r2SCAN + T-matrix and Boltzmann transport gives Pt_C in diamond (carbon) (defect charge +1, spin moment 1 μB, 1×10²⁰ defects per cm³, 300 K, BTE-RTA, phonon-electron scattering not included) (remark: this method missed its lab check on dopants that give free carriers; leaves out scattering by the defect's spin or reorientation; rough, as its electronic state depends on the k-points; the force constants are rough) a phonon frequency at 50% cumulative lattice thermal conductivity of 15 THz and a phonon mean free path ℓ at which the normalised accumulated κ is 50% of 84 nm.
r2SCAN + T-matrix and Boltzmann transport predicts that Na_In in ZnInGaO₄ (IGZO) (space group R3m, no. 160) (ordered model, q = -2, n_def = 1×10²⁰ cm⁻³, T = 300 K, BTE-RTA without phonon-carrier scattering) (remark: this method missed its lab check on dopants that give free carriers; the defect's scattering is probably a little low; the change in the bonds probably reaches beyond the atoms calculated; the real, disordered material conducts heat much less well) has a phonon frequency at 50% cumulative lattice thermal conductivity of 1.5 THz and a phonon mean free path ℓ at which the normalised accumulated κ is 50% of 210 nm.